First-principles data

Task: estimate the PBEsol+DMFT result for trigonal Ti₂Ta₃WC₃ [P3m1].
Answer: calculated bandgap 0.00 eV

Q: What does DFT-HSE06 give for HfNbV2C4 [Pmm2] (on the lattice of HfNbTi2C4)?
A: The calculated bandgap is 0.00 eV.

Q: What does DFT-PBEsol give for tetragonal Rh₄TiAl₅ [P4/mmm] (in the Rh₄CuAl₅ lattice)?
A: The calculated bandgap is 0.00 eV.

Task: estimate the B1WC result for MnZnS2 [P-4m2].
Answer: calculated bandgap 2.76 eV

Experimentally, GeO2 (rutile, P42/mnm) has a band gap of 4.68 eV.
Task: estimate the DFT-r2SCAN result for orthorhombic germanium dioxide [Pna2₁].
Answer: calculated bandgap 4.29 eV

Q: What does DFT-PBEsol give for cubic MgTiNi₂ [Fm-3m] (in the MgZrNi₂ lattice)?
A: The calculated bandgap is 0.00 eV.

Task: estimate the PBEsol0+SOC result for rhombohedral ordered PbS₀.₄Se₀.₆ [R3m].
Answer: calculated bandgap 1.83 eV

Experimentally, Ga0.25Al0.75As (alloy, F-43m) has a band gap of 2.0 eV (300 K, indirect, Schottky barrier photoresponse).
Q: What does DFT-HSE06 give for monoclinic ordered Ga₀.₂₅Al₀.₇₅As [Cm]?
A: The calculated bandgap is 1.86 eV.